Calculated properties

| Formula | System | Functional | Remark | Lower limit of log10 of the uptake rate on oxidised W over that on SiO2 (150 °C) | Lower limit of log10 of the uptake rate on oxidised W over that on SiO2 (250 °C) | Lower limit of log10 of the uptake rate on oxidised W over that on SiO2 (350 °C) | Upper limit of log10 of the uptake rate on oxidised W over that on SiO2 (150 °C) | Upper limit of log10 of the uptake rate on oxidised W over that on SiO2 (250 °C) | Upper limit of log10 of the uptake rate on oxidised W over that on SiO2 (350 °C) |
|---|---|---|---|---|---|---|---|---|---|
| amorphous WO3 with 4.1 OH per nm² (a model of tungsten's native oxide) versus amorphous SiO2 with 4.1 OH per nm² | initial uptake of bis(ethylbenzene)molybdenum with no inhibitor, precursor at 10 Pa | transition-state theory on HSE06-D3(BJ)//r2SCAN+rVV10 (no better than guessing on published processes) | r2SCAN+rVV10 missed its lab check on sticking probabilities; first steps on ideal surfaces, not a film's selectivity; one patch of a glass that a learned potential made; the limits are for a further step that takes 1 s or no time; the slab has a lower form; this approach missed its lab check on selectivity; uptake on SiO2 is rough; uptake on oxidised W is rough | 4.2 | 3.1 | 2.4 | 8.4 | 7.7 | 8.4 |